First-principles data

Within G0W0@ωB97X-D3(BJ)//ωB97X-D3(BJ), gaseous PdCl2(tmeda) (name: dichloro(tetramethylethylenediamine)palladium) (remark: not checked against measurements) is found to have a binding energy of occupied level 19 (counted from the highest, with levels of like energy grouped) of 20.2 eV, a binding energy of occupied level 20 (counted from the highest, with levels of like energy grouped) of 21.3 eV, a binding energy of occupied level 21 (counted from the highest, with levels of like energy grouped) of 22.3 eV, a binding energy of occupied level 22 (counted from the highest, with levels of like energy grouped) of 22.4 eV, a binding energy of occupied level 23 (counted from the highest, with levels of like energy grouped) of 22.5 eV and a binding energy of occupied level 24 (counted from the highest, with levels of like energy grouped) of 23.8 eV.
A strontium–sulfur defect pair (Sr_Hf–S_O) in monoclinic hafnia (lowest-energy configuration for each charge state) was studied in HSE06 (remark: not checked against measurements), where its lowest principal value of the elastic dipole (positive if it expands the crystal) (charge 0) equals 10.8 eV, its middle principal value of the elastic dipole (positive if it expands the crystal) (charge 0) equals 23.9 eV and its highest principal value of the elastic dipole (positive if it expands the crystal) (charge 0) equals 31.1 eV.
An ordered monolayer of the phosphonic acid C12H27O3P (R-PO(OH)2 → RPO3H* + H*, R = dodecyl, H* on a surface anion) on bare GaN(10-10) (4.06 molecules per nm², 2 per cell) was studied in optB88-vdW on rev-vdW-DF2 geometries (remark: not checked against measurements; protons moved, so the layer isn't quite the equation's product), where its reaction energy per molecule (from the uncoated surface and the gas, negative if favourable) equals -5.76 eV.
Within r2SCAN, a hydrogen–titanium defect pair (H_i–Ti_Al) in wurtzite aluminum nitride (P63mc) (total magnetic moment 0 μB for q = 0 and 1 μB for q = -1) (remark: such barriers missed their lab check, and real ones can be far lower) is found to have a classical capture barrier from the configuration-coordinate curves (electron capture at charge 0) of 0.05 eV and a Marcus capture barrier (electron capture at charge 0) of 0.05 eV.
Within r2SCAN+rVV10, a parallel-plate capacitor of wurtzite-type Al0.67Sc0.33N(0001) with both Mo(110) plates grounded (8 cation planes thick, ordered alloy with zigzag chains of the rarer cation, bcc Mo strained to fit the film, abrupt single-domain model, with Sc in place of all the outermost cations at its top interface, polarized away from the top interface) (remark: not checked against measurements; carriers spilled into the film in r2SCAN+rVV10, so barriers and fields reflect a pinned band edge, not the interface) is found to have an out-of-plane zero-field polarization of the structure in the film's middle (counted from the layered hexagonal structure) of 116.4 μC/cm² and an electric displacement field in the film's middle of 122.4 μC/cm².
Within HSE06 on r2SCAN+rVV10 geometries, polar orthorhombic (Pca21) ZrO2 with Mg on 6.25% of the cation sites and compensating vacancies on 3.12% of the O sites (lattice-matched to the polar phase's (001) plane under -2% biaxial strain, own minimum-energy orientation, cation disorder from a single Zr30Mg2O62 SQS) (remark: not checked against measurements) is found to have an energy relative to the monoclinic film of 27.7 meV per formula unit.
The recoil ejection of Cl from the surface of initially bare Al(111), then modified (added Cl: 7.3 per nm²) (kick along the outward normal to the Cl atom, which has 1 Cl-Al bond to the surface and is outermost, 0.83 nm² cell at 0 K) was studied in r2SCAN (remark: this method missed its lab check on differences between elements' cohesive energies), where its frozen-atom removal energy (to take neutral Cl far away with every atom frozen) equals 5.05 eV.
Within r2SCAN, As at the Σ3 (111)[1-10] symmetric tilt grain boundary of bcc Mo (most stable site, solute coverage of 1 atom per 0.69 nm²) is found to have a shortest As-Mo distance from the solute of 2.44 Å, a Bader charge of the As solute of -0.98 e and a Voronoi volume of the As solute of 15.2 Å³.
An In atom (bonded to 4 O; to 6 O without the defect; 3.55 Å from the defect) at an O vacancy (charge +2; the missing O was bonded to 1 In and 2 Ga; nearest metals Ga at 1.9 Å, Ga at 2.1 Å, In at 2.1 Å, In at 3.3 Å and Ga at 3.5 Å) in amorphous In-Ga-Zn oxide (In:Ga:Zn = 3:2:1) was studied in r2SCAN (remark: such values missed their lab check, which had only other elements; a learned potential made the glass; includes a lasting rearrangement of the glass; the sign means little, as η is near 1), where its quadrupole coupling C_Q of ¹¹⁵In equals -346 MHz and its field-gradient asymmetry η equals 0.99.
Within PBEsol on rescaled r2SCAN geometries, a free-standing 1.3 nm thick (0001) film of tantalum mononitride (TaN) (P-6m2) (9-atomic-layer slab, Ta termination on both surfaces, ordered H overlayer adsorbed on the upper one at a coverage of 6.7 atoms/nm², 300 K, current ∥ [1-100]) (remark: not checked against measurements; a slightly lower magnetic state may exist) is found to have a ballistic conductance per width of 5.49 G₀/nm, a ballistic conductance per cross-sectional area of 0.329 ×10¹⁵ S/m², a ratio to the bulk's ballistic conductance per area of 7.10 and a ratio to the bulk's conductivity (at the same constant relaxation time) of 6.19.
A free-standing 1.09 nm thick (112) film of NbP (I41md) (10 atomic layers, unlike faces with the top one Nb-terminated, with 3.4 H atoms/nm² adsorbed in an ordered layer on the top face) was studied in r2SCAN (remark: magnetic here, unlike the bulk, perhaps spuriously), where its relaxed interlayer spacing (layers 1 and 2 from the top) equals 0.097 Å, its relaxed interlayer spacing (layers 2 and 3 from the top) equals 1.928 Å and its relaxed interlayer spacing (layers 3 and 4 from the top) equals 0.402 Å.
An Al atom (bonded to 6 O at 1.85 to 2.09 Å; 3.0 Å into the amorphous Al2O3 from the electrode's outer plane) in a stack of Mo(110)/a-Al2O3/Mo(110) was studied in r2SCAN ΔSCF (remark: atoms' shifts narrowly missed their lab check; one small model of the interface; the stack has a lower, rebuilt form; the oxide's binding energies are probably too high), where its core-level Al 2p binding energy (from the Fermi level, calibrated to one measured line) equals 75.02 eV.